First-principles data

[DFT-r2SCAN] BaNi2P2 (I4/mmm): magnetization M = 0.0 μB/atom